DFT results

the gas-phase reaction CH2CHNCCH2 → CH2CNH + C2H2 by RPBE//PBE0-D3(BJ) (remark: the same calculation in ωB97M-V missed its lab check on main-group barriers) → activation enthalpy at 298 K (one step) 313.9 kJ/mol
bare α-Al2O3(1-102), O atom (bonded to H and C, and to Al of the surface; donating 2 H bonds to O) of intact adsorbed acetylacetone (enol), coverage 0.82 per nm² by r²SCAN+rVV10 (remark: at best metastable, as a reacted form is lower) → bond length d(O-H) 1.00 angstrom, bond length d(O-C) 1.36 angstrom, O–Al bond length to the surface 2.08 angstrom, shortest H···acceptor distance for H-bonds donated to O 1.68 angstrom, height along the surface normal, measured from the adsorbate-free slab's topmost heavy atom 1.6 angstrom
low quartz (SiO<sub>2</sub>), S–H defect pair (S<sub>O</sub>–H<sub>i</sub>), net spin 1 μB at charge 0 and 0 μB at charge -1, in a metastable form at charge 0 by DFT (r2SCAN) (remark: one charge is never the lowest (negative U); such energies were too low in their lab check) → E<sub>em</sub> for electron capture at q = 0 (vertical, if radiative) 2.12 eV, vertical photoionization energy for electron emission from charge state -1 4.74 eV, vertical emission energy for radiative hole capture at charge state -1 1.87 eV, vertical optical transition energy for hole ionization at q = 0 4.49 eV
H-passivated Si(100)-2×1 surface made up of H–Si–Si–H dimers, gain peak (mostly the C-H stretch of CH bonded to two C) in the infrared difference spectrum (after less before, reacting groups only, field normal to the surface, 20 cm-1 line width) of the step Si-H* + CoCp2 → Si-C5H5* + CoH(C5H5), 1.2 nm² cell by r²SCAN+rVV10 (remark: not checked against measurements; the product may have lower forms) → increase in I<sub>IR</sub> per cell, reported as one line of the same peak amplitude 1.5 km/mol
HF<sub>2</sub>⁻-mediated In–O bond cleavage in the In(OH)<sub>2</sub>(H<sub>2</sub>O)-OSi(OH)<sub>3</sub> cluster model of indium silicate in aqueous solution, 3 further explicit waters, etchant at 1 mol/L, a path on which the metal first binds the new group by ωB97M-V/C-PCM//B3LYP-D4 (remark: this method missed its lab check; the metal has fewer neighbors than in many solids, so may react far more easily than its film; the metal may hold too few waters; ωB97M-V's barriers on metals are below measured ones; forms with a further bridge, which can be much lower, were left out) → largest free energy barrier at 25 °C measured from the reactants or any preceding minimum 31.4 kJ/mol, log10 of the Eyring rate constant per bond (s⁻¹) at 25 °C and 1 M etchant 7.3
HfZrO4 in Pc, La on Hf's site next to a vacancy of O, polar orthorhombic phase, Hf and Zr in alternate (001) planes, charge +1, on the O site with 2 Hf at 2.04 to 2.13 Å and 1 Zr at 2.17 Å by DFT (r2SCAN) (remark: such values missed their lab check) → initial-state O 1s BE shift vs. pristine bulk (one atom at 3.0 Å from the defect center, lower-valued of 2 distinct environments there) -0.22 eV, initial-state O 1s core-level shift (CLS, binding-energy scale) from pristine bulk for one atom in the shell 3.0 Å from the defect center, higher in value of the shell's 2 site classes 0.26 eV, initial-state O 1s core-level shift ΔE<sub>B</sub> with respect to the perfect crystal for the atom at 3.1 Å from the defect centre 0.62 eV, initial-state O 1s BE shift vs. pristine bulk (one atom at 3.3 Å from the defect center, lower-valued of 2 distinct environments there) -0.01 eV, initial-state O 1s core-level shift (CLS, binding-energy scale) from pristine bulk for one atom in the shell 3.3 Å from the defect center, higher in value of the shell's 2 site classes 0.27 eV, initial-state O 1s core-level shift ΔE<sub>B</sub> with respect to the perfect crystal for the atom at 3.4 Å from the defect centre 0.14 eV
beta-Ga2O3 in C2/m, Zn on Ga's site next to a vacancy of O, charge -1, on the O site with 3 Ga at 1.84 to 1.94 Å and the Ga site with 6 O at 1.94 to 2.07 Å, atom: Ga with 3 O at 1.89 to 1.94 Å and 1 Ga at 2.49 Å, 1.6 Å from the defect by r²SCAN ΔSCF (remark: such values missed their lab check, which had only other elements) → Ga 2p core-level shift relative to the same site in the perfect crystal -0.68 eV, Ga 2p core-level shift with respect to the site-averaged pristine bulk value -0.64 eV, Ga 2p initial-state CLS vs. the equivalent site in defect-free bulk -0.22 eV, screening contribution to the Ga 2p binding-energy shift with respect to the corresponding site in the pristine crystal -0.46 eV
zincite (ZnO), Li–S defect pair (Li<sub>Zn</sub>–S<sub>O</sub>), charge 0, spin 1/2, about Cs symmetry, nucleus: Zn with 3 O at 1.94 to 1.95 Å and 1 S at 2.28 Å, 2.28 Å from the atom with the most spin, mean of 2 alike by hybrid DFT (HSE06) (remark: this charge is never the stable one; the isotropic part lacks core polarization) → a<sub>iso</sub>(⁶⁷Zn) -13.8 MHz, b(⁶⁷Zn) (hyperfine convention A∥ = a + 2b) -1.67 MHz
a-GaZnO (Ga:Zn = 2:1), O atom (bonded to 2 Ga and 1 Zn; 3.36 Å from the defect) at an O vacancy (charge 0; the missing O was bonded to 2 Ga and 1 Zn; nearest metals Ga at 1.4 Å, Ga at 1.5 Å, Zn at 2.1 Å, Zn at 3.1 Å and Ga at 3.1 Å) by DFT (r2SCAN) (remark: such values missed their lab check; a learned potential made the glass) → ¹⁷O quadrupole coupling C_Q (eQV_zz/h) 5.86 MHz, η<sub>Q</sub> 0.81
zinc-blende Si<sub>0.5</sub>Ge<sub>0.5</sub>, Ir dopant on a Si site (Ir<sub>Si</sub>), an ordered alloy, net spin 1 μB at charge 0 and 0 μB at charge -1 by HISS (remark: the same atoms are lower as another defect; the spin is unsure; such values missed their lab check) → E<sub>em</sub> for electron capture at q = 0 (vertical, if radiative) 0.16 eV, vertical photoionization energy for electron emission from charge state -1 0.56 eV, vertical emission energy for radiative hole capture at charge state -1 0.79 eV, vertical optical transition energy for hole ionization at q = 0 1.19 eV
β-phase ZrF<sub>4</sub>(-111), reaction Zr* + 4 F* + 3 CH3OH(g) → Zr vacancy + ZrF(OCH3)3(g) + 3 HF(g) at a top Zr atom (originally bonded to 6 F), 1.80 nm² cell by r²SCAN+rVV10 (remark: this method missed its lab check on which materials etch) → net reaction energy per atom removed 4.10 eV
the reaction SiH3CH3* → SiH2CH3* + H* on Co/Si-terminated CoSi(100) precovered with 8.5 Cl per nm², 1.17 nm² cell by harmonic transition-state theory on RPBE//rev-vdW-DF2 (remark: the surface itself rearranges) → log10 of the reactive sticking coefficient at 300 °C, neglecting site blocking by the layer -22.0
baddeleyite-type HfO<sub>2</sub>, C–Mg defect pair (C<sub>O</sub>–Mg<sub>Hf</sub>), charge -1, spin 1/2, on the O site with 3 Hf at a mean 2.08 Å, about C1 symmetry, nucleus: O with 4 Hf at 2.15 to 2.22 Å, 2.65 Å from the atom with the most spin by DD-PBE0 on HSE06 geometries (remark: this charge is never the stable one; the sign means little, as η is near 1) → ¹⁷O NQCC 0.94 MHz
Pd substituting for one Cu atom at a depth of 1.8 Å in Cu(100) by rev-vdW-DF2 → Pd z-coordinate relative to the top atoms of the clean slab (positive towards vacuum) -1.70 angstrom, off-center displacement of Pd 0.06 angstrom, shortest d(Pd–Cu) 2.57 angstrom, net Bader charge of Pd -0.37 e, largest atomic displacement in the host lattice 0.09 angstrom
m-ZrO<sub>2</sub>, F–Sr defect pair (F<sub>O</sub>–Sr<sub>Zr</sub>), charge 0, spin 1/2, on the O site with 3 Zr at a mean 2.09 Å, about C1 symmetry, nucleus: Zr with 7 O at 1.99 to 2.37 Å, 2.12 Å from the atom with the most spin by r²SCAN on HSE06 geometries (remark: this charge is never the stable one; the isotropic part is numerically unsure by about 3 MHz; the isotropic part lacks core polarization; in a test radical the isotropic part was over 25% off the all-electron value) → ⁹¹Zr isotropic hyperfine coupling constant 11.6 MHz
HfSe<sub>2</sub>-supported HfSSe layer (Se-Hf-S bottom to top) in the registry halfway between AbC AcB and AbC BaC, sites lettered from the bottom, anions in capitals, strained to a common lattice by DFT (LDA) (remark: not checked against measurements; rough, as the gap is nearly or fully closed) → relative energy ΔE (reference: AbC AcB stacking) 14.62 meV per unit cell, vertical separation between the closest atomic planes of neighboring layers 3.065 angstrom, electrostatic potential jump from the vacuum below to the vacuum above 59.5 mV
a shorted capacitor of polar (Pca21) ZrO2 (001) between Ti-ended TiN(111) electrodes, 8 cation planes thick, rock-salt TiN strained to fit the film, abrupt single-domain model, polarization counted from cubic fluorite, with 1 O added for each outermost cation at its top interface, polarized away from the top interface by LDA on r²SCAN+rVV10 geometries (remark: the same calculation in HSE06 missed its lab check) → electron Schottky barrier height with polarization pointing away from the interface 1.12 eV, electron Schottky barrier height with polarization pointing toward the interface 0.49 eV, hole barrier Φ<sub>h</sub> at the interface with negative bound polarization charge 2.71 eV, hole barrier height for polarization directed toward the interface 3.34 eV
wurtzite AlN in P6<sub>3</sub>mc, Zn–H defect pair (Zn<sub>Al</sub>–H<sub>i</sub>), charge -1, spin 1/2, about Cs symmetry, nucleus: N with 4 Al at 1.87 to 1.92 Å and 1 H at 2.14 Å, 2.14 Å from the atom with the most spin by PBEsol on HSE06 geometries (remark: this charge is never the stable one) → ¹⁴N isotropic hyperfine coupling constant 10.5 MHz, dipolar hyperfine coupling T of ¹⁴N (A∥ = A<sub>iso</sub> + 2T) 2.92 MHz, ¹⁴N quadrupole coupling constant e²qQ/h 0.14 MHz, Voronoi spin population of the atom 0.054 electrons
cubic Y<sub>2</sub>O<sub>3</sub>, Al–F defect pair (Al<sub>Y</sub>–F<sub>O</sub>), charge +1, on the Y site with 6 O at 2.25 to 2.33 Å by DFT (r2SCAN) (remark: such values missed their lab check) → initial-state O 1s core-level shift ΔE<sub>B</sub> with respect to the perfect crystal for the atom at 3.6 Å from the defect centre 0.29 eV, initial-state O 1s core-level shift ΔE<sub>B</sub> with respect to the perfect crystal for the atom at 4.1 Å from the defect centre 0.26 eV, initial-state O 1s core-level shift (CLS) in binding energy vs. pristine bulk, mean over 2 atoms 4.3 Å from the defect centre 0.26 eV
NbN in P-6m2, Pt migration by the interstitial mechanism by DFT (r2SCAN) (remark: not checked against measurements) → activation energy for migration within the (001) plane 2.48 eV, E<sub>m</sub> (3D) 3.08 eV, formation energy of the highest transition state for Pt migration, referenced to bulk Pt 13.88 eV, E<sub>int</sub> − E<sub>min</sub>, with E<sub>int</sub> for the true interstitial and E<sub>min</sub> for the lowest-energy form, on a host site 0.59 eV, diffusion barrier between interstitial sites, excluding paths that rest on a host atom's site 2.49 eV
EtOH adsorbed on zinc-blende ZnS(110), with one H2S for each top Zn, a third of them split into SH and H, coverage 0.82 per nm², intact by HSE06-D3//r²SCAN+rVV10 (remark: not checked against measurements) → E<sub>ads</sub> (negative for stable adsorption) -0.56 eV
4H-SiC, Pt dopant on a Si site (Pt<sub>Si</sub>), 4H polytype, charge +1, spin 1/2, on the hexagonal site of Si, about Cs symmetry, nucleus: Si with 4 C at 1.87 to 1.88 Å, 3.14 Å from the atom with the most spin, mean of 2 alike by DD-PBE0 on HSE06 geometries → Voronoi spin population of the atom 0.022 electrons
outward diffusion of H at the ferromagnetic Ni(100) surface, 1.8 H atoms/nm², from its most stable site 2.15 to 4.3 Å deep to that up to 2.15 Å deep, no tunneling by BEEF-vdW + harmonic transition-state theory on rescaled rev-vdW-DF2 geometries and vibrations (remark: the same calculation in rev-vdW-DF2 missed its lab check) → decadic logarithm of the 200 °C rate coefficient in s⁻¹ 7.9, decadic logarithm of the 300 °C rate coefficient in s⁻¹ 8.8, decadic logarithm of the 400 °C rate coefficient in s⁻¹ 9.4
β-Si<sub>3</sub>N<sub>4</sub>(0001) functionalized with 6.0 NH<sub>2</sub> and 6.0 NH per square nanometer, reaction Ta-N-H* + Si2Cl6 → Ta-N-Si(SiCl3)Cl2* + HCl (next cycle's ligand exchange; following N-H* + TaCl5 → N-TaCl4* + HCl and then N-TaCl4* + NH3 → N-TaCl3(NH2)* + HCl and then N-TaCl3(NH2)* + NH3 → N-TaCl2(NH2)2* + HCl and then N-TaCl2(NH2)2* + NH3 → N-TaCl(NH2)3* + HCl and then N-TaCl(NH2)3* + NH3 → N-Ta(NH2)4* + HCl; the grafted Ta is bonded to one NH of the surface; SiCl3 = trichlorosilyl), 1.50 nm² cell by r²SCAN+rVV10 (remark: not checked against measurements; other bonds change too) → reaction energy from separated reactants to separated products -0.43 eV, energy change on going from infinitely separated reactants to surface-bound products, before any desorb -1.51 eV, desorption energy E<sub>des</sub> of the gaseous product 1.08 eV